{"compound": "ordered RbBr0.75I0.25", "space_group": "Cmmm, no. 65", "method": "r2SCAN+D3(BJ)-ATM", "one-third of the trace of the high-frequency dielectric tensor": 2.473, "mean long-wavelength refractive index": 1.573}
{"compound": "MnScAlS2Se2", "space_group": "P1, no. 1", "method": "HSE06", "calculated energy gap [eV]": 3.13}
{"compound": "SrYAl4", "space_group": "I-4m2, no. 119", "method": "HSE06", "remark": "without LO-TO splitting", "highest phonon wavenumber at q = 0 (without LO–TO splitting) [cm⁻¹]": 395}
{"compound": "YZn2Al2", "space_group": "Fmmm, no. 69", "method": "r²SCAN", "volume per atom [Å3/atom]": 18.1}
{"compound": "La3YAl4S12", "space_group": "Pm, no. 6", "method": "MACE-MPA-0 (machine-learned potential)", "remark": "without LO-TO splitting", "highest phonon wavenumber at q = 0 (without LO–TO splitting) [cm⁻¹]": 332}
{"compound": "wurtzite BeO", "space_group": "P6_3mc, no. 186", "system": "uniaxial ε_[1-100] = +2%, ε⊥ = 0", "method": "PBEsol", "lowest zone-center optical phonon frequency (negative if imaginary) [cm⁻¹]": 322.9, "one-third of the trace of the high-frequency dielectric tensor": 3.135, "mean long-wavelength refractive index": 1.771, "lab value": "unstrained BeO (alpha, P63mc): electronic permittivity 3 (300 K, approximate); unstrained BeO (hexagonal, P63mc): refractive index 1.72 (at 589 nm)"}
{"compound": "LaCoAl5", "space_group": "P4/mmm, no. 123", "system": "external pressure of 4.5 GPa", "method": "r²SCAN", "remark": "without LO-TO splitting", "highest phonon wavenumber at q = 0 (without LO–TO splitting) [cm⁻¹]": 400}
{"compound": "Mg2SeTe", "space_group": "I-42d", "system": "-1.2% biaxial strain in the (001) plane", "method": "r²SCAN", "low-frequency dielectric constant": 7.1}
{"compound": "Li2LaAlO4", "space_group": "I-42m, no. 121", "system": "+2.4% (110) biaxial strain", "method": "HSE06", "calculated energy gap [eV]": 6.44}
{"compound": "In3BN2P2", "space_group": "P-4m2", "method": "r²SCAN", "bulk modulus K [GPa]": 118}
{"compound": "ordered Mg0.75Hg0.25S0.5Se0.5", "space_group": "R3m, no. 160", "method": "r²SCAN", "enthalpy of formation [eV/atom]": -1.20}
{"compound": "Co2B", "space_group": "I4/mcm, no. 140", "system": "(001) plane strained biaxially by +1.6%, remaining dimensions unchanged", "method": "MACE-MPA-0 (machine-learned potential)", "remark": "without LO-TO splitting", "highest phonon wavenumber at q = 0 (without LO–TO splitting) [cm⁻¹]": 461}